Calculated properties

Crystal & Symmetry & Case & Theory & Remark & Result \\
\hline
Li2Nb2FeRuPb2 & P-4m2 & 1/1 superlattice & BEEF-vdW & doubtful & electron band mass 0.44 m₀ \\
Cr2Ru2Fe2InGa & P-4m2 & 1/1 superlattice & PBEsol+DMFT & - & largest screened d-shell local moment in the paramagnetic phase 2.112 μB; largest equal-time local magnetic moment of any d shell 2.778 μB \\
K2TaNbO6 & R3m & 1/1 superlattice & HSE06 & - & cell volume per atom 12.8 Å³ per atom \\
TaS2 & - & sheet & LDA & - & mean density of states in a window of roughly ±0.2 eV centred on E_F 0.792 states/eV per atom \\
MgCdTeSe & P4/mmm & 1/1 superlattice & LDA & - & mean density of states in a window of roughly ±0.4 eV centred on E_F 0.249 states/eV per atom \\
BaCaPt4Bi2Sb2 & Pm & 1/1 superlattice & PET-MAD-S 1.6 (machine-learned potential) & - & Debye characteristic temperature from elastic data 142.5 K \\
CoNi2InSb & P-6m2 & - & GAM & doubtful: it includes the strain energy of another functional's geometry & formation enthalpy 0.01 eV atom⁻¹ \\
Ta6RhSb & P-4m2 & 2/2 superlattice & r2SCAN+SOC & doubtful: it includes the strain energy of another functional's geometry & formation enthalpy -0.22 eV atom⁻¹ \\
ZrSnS4 & I-4 & - & PBEsol & - & formation enthalpy -0.73 eV atom⁻¹ \\
Sr2Ag2AsBi & P3m1 & - & WC & - & mean density of states in a window of roughly ±0.4 eV centred on E_F 0.124 states/eV per atom \\
MgYCuAs2 & P3m1 & - & r2SCAN & - & hole effective mass (harmonic mean over directions) 0.240 m₀; Voigt–Reuss–Hill shear modulus 44.55 GPa; polycrystalline Young's modulus (Hill) 110.5 GPa; c11 152.9 GPa; c12 43.43 GPa; c13 41.55 GPa \\
ZrTa2NiSi4 & Pm & - & r2SCAN & - & average nearest-neighbor distance around Ta (CN = 8) 2.704 Å \\
Hf2CSe & R3m & - & r2SCAN & - & formation enthalpy -1.32 eV atom⁻¹ \\
BaAg2Sb2 & I4/mmm & - & r2SCAN & - & mean density of states in a window of roughly ±0.4 eV centred on E_F 0.336 states/eV per atom \\
Li2MnBr4 & Cmmm & - & PBEsol & - & maximum local spin moment 4.391 μB; spin-orbit-induced magnetic anisotropy energy (positive for an easy axis) -0.008 meV/atom; magnetocrystalline anisotropy constant K (K > 0 for an easy axis) -0.059 MJ/m³; orbital moment of the most magnetic element 0.011 μB \\
AgAu & Pm-3m & 1/1 superlattice & EAM (force field) & - & cell volume per atom 17.2 Å³ per atom \\
Ti6SnGeN2 & C2/m & 2 + 2 superlattice & PBEsol & - & formation enthalpy -1.19 eV atom⁻¹ \\
BaSrCd2Sb4 & P4mm & 3/3 superlattice & LC-ωPBE & - & cell volume per atom 30.1 Å³ per atom \\
CdHfPd2 & Fm-3m & - & optB86b-vdW & - & mean density of states in a window of roughly ±0.4 eV centred on E_F 0.590 states/eV per atom \\
Mg4Ta2Pd3Pt3 & P4/mmm & 1/1 superlattice & PET-MAD-S 1.6 (machine-learned potential) & - & Voigt–Reuss–Hill shear modulus 53.33 GPa; polycrystalline Young's modulus (Hill) 139.9 GPa; c11 186.9 GPa; c12 79.65 GPa; c13 106.0 GPa; c33 154.5 GPa \\
Hf2Zr3Rh & R-3m & - & SevenNet-0 (machine-learned potential) & - & cell volume per atom 21.5 Å³ per atom \\
LaYRh2In4 & Amm2 & 1/1 superlattice & vdW-DF-cx & - & mean density of states in a window of roughly ±0.4 eV centred on E_F 0.516 states/eV per atom \\
β-V2N & P-31m & - & HSE06 & - & mean density of states in a window of roughly ±0.4 eV centred on E_F 0.374 states/eV per atom \\
Ti2W4MnCo & P-4m2 & 1/1 superlattice & vdW-DF2 & doubtful: it includes the strain energy of another functional's geometry & formation enthalpy -0.02 eV atom⁻¹ \\